Calculated properties

PBEsol+D3 predicts that Sr6AsP3 (Cm) (remark: doubtful: it includes the strain energy of another functional's geometry) has a Sr3P2–Sr3As2 mixing energy (P-3m1 endmembers as reference) of 2.024 meV per atom.
PBEsol+D3 predicts that Sr6As3P (Cm) (remark: doubtful: it includes the strain energy of another functional's geometry) has a Sr3P2–Sr3As2 mixing energy (P-3m1 endmembers as reference) of 2.019 meV per atom.